According to rev-vdW-DF2, CO₂ on O-precovered Ru(0001) (11.8 O/nm²) (1.02 nm² cell) has an adsorbate net charge from Bader charge analysis of -0.01 e, a Δφ on adsorption of -0.04 eV and a harmonic ν_max of the adsorbate of 2338 cm-1.